When ZrAg2Zn3 in P4/mmm, no. 123 is calculated with DFT (r2SCAN), the imaginary part of the interband dielectric function at 0.5 eV is 77, the imaginary part of the interband dielectric function at 0.75 eV is 63, the imaginary part of the interband dielectric function at 1 eV is 54, the imaginary part of the interband dielectric function at 1.25 eV is 34, the imaginary part of the interband dielectric function at 1.5 eV is 20 and the imaginary part of the interband dielectric function at 2 eV is 9.5.
When Na2PaPuS4 in P2/m, no. 10 is calculated with DFT (r2SCAN), the average QTAIM charge of Na is 0.87 e, the average QTAIM charge of Pa is 2.09 e, the average QTAIM charge of Pu is 1.66 e and the average QTAIM charge of S is -1.37 e.
We ran hybrid DFT (HSE06) on Sr3InSn3 in C2/m, no. 12 and found that its theoretical energy gap including spin-orbit interaction is 0.00 eV.
We ran DFT (r2SCAN) on SrMoO3(SeO3) in P-1 and found that its incompressibility is 57 GPa.
We ran hybrid DFT (HSE06) on Pr5Si2O8(SeO3)3F in P-1 (remark: 4f levels left out) and found that its theoretical E_g is 5.58 eV.
When Cs2LiMo3F12 in R-3m, no. 166 is calculated with r2SCAN+U shifted to the HSE06 gap, the direct absorption onset at α = 1 μm⁻¹ is 4.40 eV, the theoretical absorption onset relative to the band gap is 0.89 eV, the direct absorption onset at α = 10 μm⁻¹ is 7.51 eV, the α at 589 nm (direct transitions only) is 0.00 per μm and the η_max of an ideal 0.5 μm thick solar cell (direct transitions only) is 0.0 %.
We ran DFT (r2SCAN) on Ca2BN2F in Pnma, no. 62 and found that its modulus of rigidity is 31.3 GPa, its E is 83.6 GPa, its Poisson's ratio σ is 0.33, its ρ is 2.76 g/cm^3, its bulk modulus (K) is 84.2 GPa and its universal anisotropic index is 1.2. When it is measured, the density is 2.745 g/cm³ (orthorhombic, from X-ray cell).
When Na4Zr5O12 in P-3m1, no. 164 is calculated with r2SCAN shifted to the HSE06 gap, the n_∞ is 1.87, the optical dielectric constant is 3.51, the 589 nm refractive index is 1.91, the Δn (long-wavelength limit) is 0.014, the birefringence (λ = 589 nm) is 0.015 and the reciprocal dispersive power is 35.
When CaAg2Au4Sn in R-3m is calculated with DFT (r2SCAN), the NN Au–Sn separation is 2.80 angstrom, the NN Ag–Au separation is 2.87 angstrom and the NN Ca–Au separation is 2.99 angstrom.
We ran r2SCAN+rVV10 on Rb3Sc2TiTe6 in C2/m, no. 12 and found that its electron effective mass m_n* (density of states) is 5.4 m_0, its N_C (300 K) is 3.2e+20 cm⁻³, its energy offset of the next same-spin conduction band is 0.00 eV, its hole effective mass m_h* is 8.9 m_0, its density-of-states mass m_d* for holes is 7.4 m_0 and its effective DOS N_v (T = 300 K) is 5.1e+20 cm⁻³.
When C8H8Cu3I3N6S in P-1, no. 2 is calculated with r2SCAN+SOC, the spin-orbit-induced spin splitting in the valence band is 0.00 meV, the coefficient α of the SOC-induced valence-band spin splitting is 0.00 eV Å, the CB spin splitting is 0.00 meV and the spin-splitting coefficient α_CB is 0.00 eV Å.
When BaCaPt2Sn4 in Amm2, no. 38 is calculated with DFT (r2SCAN), the real part of the dielectric function at 633 nm is 3.0 and the imaginary relative permittivity (2nk) at 633 nm is 15.
We ran DFT (r2SCAN) on NbVCo in Amm2, no. 38 and found that its orbital-resolved DOS at E_F for Nb 4d (eV⁻¹ per Nb atom) is 0.77, its orbital-resolved DOS at E_F for V 3d (eV⁻¹ per V atom) is 0.89 and its orbital-resolved DOS at E_F for Co 3d (eV⁻¹ per Co atom) is 0.71.
When NaPuO3 in Pnma, no. 62 is calculated with r2SCAN+U, the ΔH_f is -2.72 eV/atom.
We ran DFT (r2SCAN) on SrAuIn in Pnma, no. 62 and found that its optical reflectivity R at 450 nm is 58 %, its optical reflectivity R at 550 nm is 56 %, its optical reflectivity R at 633 nm is 52 % and its optical reflectivity R at 650 nm is 52 %.
When Li2Pd3Ge in P-3m1, no. 164 is calculated with DFT (r2SCAN), the ΔH_f is -0.57 eV/atom.